{"formula": "the aqueous oxidation of the Si-Ge bond of SiH2(GeH3)-GeH3 (a cluster model of SiGe) by HO2⁻", "case": "no further explicit waters, etchant at 1 mol/L, an alternative to the lowest path found, multistep oxidation", "xc": "r2SCAN-D4/SMD//B3LYP-D4", "remark": "this method missed its lab check; rough, as a constrained structure stands in for a saddle; with so few waters the barrier may be far off; ωB97M-V's barriers for Ge and SiGe are far above those from measured etch rates", "ΔG‡ at 25 °C (maximum rise in G from the reactants or any prior minimum) [kJ/mol]": 28.5}
{"formula": "hydroxylated α-cristobalite SiO2(101) (single silanols, 4.9 OH/nm²)", "case": "band of the O-H stretch of weakly hydrogen-bonded OH bonded to Si (the lower in wavenumber of 2 such; 2 modes per cell) at the reacting site before the step O-H* + SiMe3(NEt2) → O-SiMe2(NEt2)* + CH4, cell area 1.6 nm²", "xc": "r2SCAN+rVV10", "remark": "such values missed their lab check in r2SCAN+rVV10; rough for a hydrogen-bonded group", "anharmonic vibrational frequency in the Morse approximation [1/cm]": 3499}
{"formula": "an O vacancy with 2 N in place of 2 O beside it near the interface of monoclinic HfO2(001) on amorphous SiO2", "case": "0.2 Å into the monoclinic HfO2 from interface 1", "xc": "TASK", "remark": "one site in one model; the defect moves or rebonds away from this site; includes a wider rearrangement of the stack; the same calculation in HSE06 missed its lab check", "(0/-2) charge transition level above the VBM of monoclinic HfO2 [eV]": 4.39}
{"formula": "(111) surface of TiN with a full oxygen overlayer where the next nitrogen layer would lie and hydrogen on every third oxygen atom", "case": "C atom (in C11H24HfN3, which has no bond to the surface; bonded to 3 H and N; one of 6 alike) of reacted HfCp(NMe2)3 (turned into C11H24HfN3 (with H from the slab, with no bond to the surface)), surface concentration Γ = 0.62 nm⁻²", "xc": "PBEsol ΔSCF on r2SCAN+rVV10 geometries", "remark": "not checked against measurements; an idealized termination; other products may be lower; the hole is probably overscreened in this small cell; a charge-transfer final state, so the main line may lie higher", "ΔBE(C 1s) vs. C bonded to 3 H and N in HfCp(NMe2)3(g) (adsorbate-free surface work function added) [eV]": -0.05}
{"formula": "zinc-blende BN", "case": "vanadium-on-B substitution, charge -1, spin 3/2, about C3v symmetry, nucleus: V with 4 N at 1.85 to 1.86 Å, part of the defect and with the most spin", "xc": "HSE06", "remark": "transition-metal guests' couplings missed their lab check; the orbital term is left out, and may be large", "dipolar ⁵¹V hyperfine coupling T (A∥ = a_iso + 2T) [MHz]": 19.4}
{"formula": "Al(CH3)2Cl adsorbed on Al-terminated γ-TiAl(110) precovered with 4.4 N(CH3)2 per nm²", "case": "surface cell area 1.37 nm²", "xc": "rev-vdW-DF2", "longest Al-C bond length in the adsorbate [Å]": 1.96, "intra-adsorbate Al–Cl bond length [Å]": 2.16}
{"formula": "amorphous In-Ga mixed oxide with a molar In-to-Ga ratio of 2:1", "case": "Ga atom (with a share of the trapped electrons; neighbours O at 1.88, 1.90 and 1.94 Å; nearest metal Ga at 2.55 Å; 1.68 Å from the defect) at an O vacancy (charge 0; the missing O was bonded to 2 In and 2 Ga; nearest metals Ga at 1.6 Å, Ga at 1.7 Å, In at 2.6 Å, In at 2.8 Å and Ga at 3.4 Å)", "xc": "r2SCAN ΔSCF", "remark": "not checked against measurements; a learned potential made the glass; includes a lasting rearrangement of the glass", "Ga 2p core-level shift (CLS) from the mean Ga binding energy in the pristine film [eV]": 0.08}
{"formula": "ordered Hf0.5Zr0.5O2", "sg": "Pc, No. 7", "case": "Al_Zr-La_Zr, ordered alloy, ground-state structure in each charge state", "xc": "DD-r2SCAN", "remark": "not checked against measurements", "relaxation volume in charge state -2 with the Fermi level at the valence band maximum [Å3]": 9.1, "trace of the relaxation volume tensor for q = -2, EF at the CBM [Å3]": 4.8, "slope of defect formation energy vs. (001) biaxial tensile strain, charge state -2, Fermi level at VBM [meV/%]": -146, "rate of change of formation energy with axial tensile strain, stress applied along [100] only, charge -2, electron chemical potential at the valence band maximum [meV/%]": 4}
{"formula": "the aqueous cleavage of the Si-O bond of SiH2(GeH3)-OH (a cluster model of SiGe) by water", "case": "3 further explicit waters, in pure water, an alternative to the lowest path found, direct path with no adduct", "xc": "ωB97M-V/SMD//B3LYP-D4", "remark": "this method missed its lab check", "ΔG‡ at 25 °C (maximum rise in G from the reactants or any prior minimum) [kJ/mol]": 94.4}
{"formula": "AlSb", "case": "point defect Cu_Al", "xc": "r2SCAN+rVV10 with HSE06 band edges", "remark": "a charge may not be stable; a further charge may be stable; this method missed its lab check", "highest stable charge state [e]": 0.00}
{"formula": "Si3H8(ads) on NbSi2(10-12) (Si-term., 3.9 N(CH3)2/nm² preadsorbed)", "case": "surface cell area 1.53 nm²", "xc": "rev-vdW-DF2", "remark": "this method missed its lab check on clean surfaces; an adsorbed state may be short-lived; it may split as it lands; it binds differently on the clean surface", "ΔE_ads relative to the clean surface (positive = weaker adsorption) [eV]": 1.09}
{"formula": "amorphous Ga-Zn mixed oxide with a molar Ga-to-Zn ratio of 5:1", "case": "O atom (bonded to 2 Ga and 1 Zn; 3.02 Å from the defect) at an O vacancy (charge +2; the missing O was bonded to 3 Ga; nearest metals Ga at 1.5 Å, Ga at 2.0 Å, Ga at 2.8 Å, Ga at 3.0 Å and Ga at 3.4 Å)", "xc": "HSE06 on r2SCAN geometries", "remark": "such values missed their lab check; a learned potential made the glass", "electric quadrupole coupling constant C_Q of the O-17 nucleus [MHz]": 5.09}
{"formula": "one F atom replacing one O atom in amorphous In-Ga-Zn oxide (In:Ga:Zn atomic ratio 2:1:1)", "case": "average over sites", "xc": "DD-PBE0", "remark": "a learned potential made the glass; not checked against measurements", "Fermi level, counted upwards from the conduction band minimum, at which the ion takes two electrons and parts into a neutral O vacancy and a distant ion (charge +1) [eV]": 0.32}
{"formula": "antipolar orthorhombic (Pbca) Hf0.25Zr0.75O2 with Ga on 12.5% of the cation sites and compensating vacancies on 3.12% of the O sites", "case": "stress-free, one quasi-random Zr21Hf7Ga4O62 cell", "xc": "HSE06 on r2SCAN+rVV10 geometries", "remark": "not checked against measurements", "calculated energy band gap (counting any defect levels) [eV]": 5.3}
{"formula": "Y2O3(111) (bixbyite), fluorinated with 9.3 F atoms per nm²", "case": "etch step *YF2 + *O + HF(g) + H2O(g) → *YF2-F + *O-H + H2O(g) (HF splitting its H-F bond over YF2 and O, with H2O as the proton's relay), Y site with starting neighbours O 2.20, O 2.22, O 2.28, O 2.33, F 2.29, F 2.38 Å, cell area 1.94 nm²", "xc": "r2SCAN+rVV10", "remark": "the surface has many forms, and lower ones may exist", "Δμ per cell along the outward normal (final minus initial surface, any gaseous product removed) [e Å]": -0.35}
{"formula": "amorphous mixed oxide of indium, gallium and zinc in the atomic proportions 1:3:2", "case": "O atom (bonded to 3 Ga at 1.81 to 1.89 Å), defect-free, melt-quenched sample 6", "xc": "r²SCAN", "remark": "such values missed their lab check; a learned potential made the glass", "electric quadrupole coupling constant C_Q of the O-17 nucleus [MHz]": 5.90, "quadrupolar asymmetry parameter ηQ": 0.33}
{"formula": "a C vacancy with added 4 H near the interface of nitrided SiO2 on the polar faces of 4H-SiC", "case": "3.8 Å into the 4H-SiC from interface 1, the Si face, (0001), of 4H-SiC against nitrided SiO2", "xc": "HSE06", "remark": "one site in one model", "M_tot (spin) for charge state +1 [Bohr magnetons]": 1, "maximum Hirshfeld spin moment on a single atom (Si), charge state +1 [Bohr magnetons]": 0.14}
{"formula": "amorphous Ga-Zn mixed oxide with a molar Ga-to-Zn ratio of 1:1", "case": "Ga atom (bonded to 5 O; 3.38 Å from the defect) at an O vacancy holding two H (charge 0; as two H on metals; the missing O was bonded to 2 Ga and 1 Zn; nearest metals Ga at 1.7 Å, Ga at 2.0 Å, Zn at 2.4 Å, Zn at 3.0 Å and Zn at 3.3 Å)", "xc": "LAK on r2SCAN geometries", "remark": "such values missed their lab check; a learned potential made the glass", "⁷¹Ga quadrupole coupling constant (C_Q) [MHz]": -19.2}
{"formula": "clean Rh(111) single-crystal surface", "case": "ordered monolayer of the phosphonic acid C6H2F5O3P (R-PO(OH)2 → RPO3H* + ½ H2, R = pentafluorophenyl)", "xc": "BEEF-vdW on rev-vdW-DF2 geometries", "remark": "this kind of calculation missed its lab check", "packing density with the lowest energy per molecule among 2.68, 3.22 and 4.02 [molecules/nm²]": 4.02}
{"formula": "fluorite CaF2", "case": "point defect Au_Ca", "xc": "DD-RSH-CAM", "remark": "spin-orbit coupling matters here, and is left out; less sure for a partly filled d or f shell; the host's gap may be too wide; this method missed its lab check", "ε(4−/3−) − Ev [eV]": 12.98, "Ec − ε(4−/3−) [eV]": 0.37}
{"formula": "hexagonal Hf", "sg": "P63/mmc, No. 194", "case": "cleavage on the (10-11) plane, split where the atomic layer spacing is 2.02 Å", "xc": "PBEsol on rescaled r2SCAN geometries", "remark": "not checked against measurements; may be of another magnetic state", "work of cleavage into two relaxed (1×1) surfaces [J/m²]": 3.91, "unrelaxed work of separation (both surfaces combined) [J/m²]": 4.04, "ideal cleavage strength (rigid separation, estimated at the opening where the r2SCAN stress peaks) [GPa]": 17.2}
{"formula": "OH⁻ attack on a SiF3-OSiH3 cluster representing SiO2 with Si–O bond rupture in aqueous medium", "case": "microsolvated with 1 extra H2O, 1 mol·L⁻¹ etchant, associative (via adduct)", "xc": "PBE0-D3(BJ)/SMD//B3LYP-D4", "remark": "this method missed its lab check; with so few waters the barrier may be far off", "ΔG‡ at 25 °C (maximum rise in G from the reactants or any prior minimum) [kJ/mol]": 78.9, "log₁₀(k_TST/s⁻¹) per bond (25 °C, [etchant] = 1 M)": -1.0}
{"formula": "gaseous Ti(NEtMe)", "case": "name: (ethylmethylamido)titanium", "xc": "binary-encounter-Bethe (BEB) theory on G0W0 levels//ωB97X-D3(BJ)", "remark": "not checked against measurements; a ground state's spin is unsure", "total electron-impact ionization cross section at 8 eV [Å²]": 0.762, "total electron-impact ionization cross section at 10 eV [Å²]": 1.98, "total electron-impact ionization cross section at 12 eV [Å²]": 3.12, "total electron-impact ionization cross section at 15 eV [Å²]": 5.11, "total electron-impact ionization cross section at 20 eV [Å²]": 8.70, "total electron-impact ionization cross section at 30 eV [Å²]": 13.4}
{"formula": "gaseous AlMe2(nPr)", "case": "name: dimethyl(propyl)aluminium", "xc": "G0W0@ωB97X-D3(BJ)//ωB97X-D3(BJ)", "remark": "not checked against measurements", "binding energy of occupied level 2 counted down from the HOMO, degenerate levels counted once [eV]": 10.1, "binding energy of occupied level 3 counted down from the HOMO, degenerate levels counted once [eV]": 12.0, "binding energy of occupied level 4 counted down from the HOMO, degenerate levels counted once [eV]": 12.0, "binding energy of occupied level 5 counted down from the HOMO, degenerate levels counted once [eV]": 12.6, "binding energy of occupied level 6 counted down from the HOMO, degenerate levels counted once [eV]": 13.1, "binding energy of occupied level 7 counted down from the HOMO, degenerate levels counted once [eV]": 13.6}
{"formula": "substitutional S on Cu sites at the (101)[010] symmetric tilt grain boundary of θ-phase CuAl2", "case": "0.92 nm² per solute atom", "xc": "r²SCAN", "remark": "not checked against measurements; a lower structure of the clean boundary exists", "free-surface segregation energy from its most stable form, off the lattice sites beside an empty Cu site, in bulk CuAl2 (negative if bound) (solute left where the cleavage finds it) [eV]": -2.07}
{"formula": "(2×1) Si(100) with one hydrogen atom chemisorbed on each atom of the surface dimers", "case": "etch step (*Si)2(*SiH)SiH + OH(g) → (*Si)2(*SiH)Si• + H2O(g) (OH• taking H), 1.18 nm² surface cell", "xc": "RPBE//r2SCAN+rVV10", "remark": "not checked against measurements", "ΔE (separated reactants → separated products) [eV]": -1.85, "energy of the adsorbed products relative to the separated reactants [eV]": -1.77, "desorption energy of the gas-phase product [eV]": -0.08}
{"formula": "monoclinic ordered In0.125Al0.875N", "sg": "Cm, No. 8", "case": "point defect Nb_Al, ordered compound, not a random alloy, Wyckoff site 4b, 4 × N at d_avg = 1.90 Å", "xc": "DD-RSH-CAM", "d_min(Nb–N), q = -1 [Å]": 2.11, "magnitude of the Nb displacement from its lattice site for defect charge -1 [Å]": 0.20}
{"formula": "reaction Ru(EtCp)2* → Ru(cyclo[C(CHCH3)CHCHCHCH])(EtCp)* + H* on Al-terminated RuAl(100) precovered with 13.6 H per nm²", "case": "surface cell area 1.61 nm²", "xc": "harmonic transition-state theory on optB88-vdW//rev-vdW-DF2", "remark": "the same calculation in rev-vdW-DF2 missed its lab check on clean surfaces' barriers; may be too fast, as any rise to the separated fragments isn't counted", "log10 of the forward rate coefficient in s⁻¹ at 200 °C": 2.9, "log10 of the forward rate coefficient in s⁻¹ at 300 °C": 4.6, "log10 of the forward rate coefficient in s⁻¹ at 400 °C": 5.8}
{"formula": "amorphous mixed oxide of indium, gallium and zinc in the atomic proportions 1:3:6", "case": "O atom (neighbours Zn at 1.93 Å (which has 4 O), Zn at 2.03 Å (3 O), Zn at 2.03 Å (4 O), Zn at 2.08 Å (5 O); 3.26 Å from the defect) at an O vacancy holding one H (charge -1; as H on metal; the missing O was bonded to 1 In, 1 Ga and 2 Zn; nearest metals Zn at 1.6 Å, Zn at 1.8 Å, Ga at 2.2 Å, In at 2.3 Å and Zn at 2.6 Å)", "xc": "HSE06 ΔSCF on r2SCAN geometries", "remark": "not checked against measurements; a learned potential made the glass; it may ionize in a larger cell; metals trap two of the electrons, and in HSE06 such forms are almost never as stable as charge +1; without the cell's charged background, about 0.2 eV higher per unit of positive charge", "O 1s core-level shift (CLS) from the mean O binding energy in the pristine film [eV]": -0.80}
{"formula": "hydroxyl-terminated α-Al2O3(0001), 15.3 bridging OH per nm²", "case": "reaction O-H* + (O)2AlEt* → (O)3Al* + C2H6 (later ligand exchange; following O-H* + AlEt3 → O-AlEt2* + C2H6 and then O-H* + O-AlEt2* → (O)2AlEt* + C2H6; the grafted Al is bonded to two O and one OH of the surface), 1.37 nm² surface cell", "xc": "rev-vdW-DF2//r2SCAN+rVV10", "remark": "not checked against measurements", "reaction energy to the separated products [eV]": -0.07, "reaction energy to the adsorbed products, before desorption [eV]": -0.28, "E_des of the gaseous product [eV]": 0.21}
{"formula": "monoclinic HfO2", "case": "F_O-Sr_Hf, charge -1, on the O site with 3 Hf at 2.04 to 2.14 Å, atom: Sr with 6 O at 2.27 to 2.44 Å and 1 F at 2.30 Å, part of the defect", "xc": "r²SCAN", "ground-state Bader charge of Sr [e]": 1.59}
{"formula": "C vacancy (V_C) near the Al2O3/4H-SiC(0001) interface", "case": "interface 1: Al2O3 on Si-face 4H-SiC(0001), depth in SiC: 1.4 Å, nearest neighbors of site: 4 Si", "xc": "HSE06", "remark": "one site in one model; a metastable level; this method missed its lab check", "Franck–Condon level for -1 → 0 above the valence band top of 4H-SiC [eV]": 1.90, "Franck-Condon relaxation energy in charge state 0 after the vertical transition from -1 [eV]": 1.22, "configuration coordinate displacement ΔQ for the 0/-1 transition [amu^½ Å]": 3.3}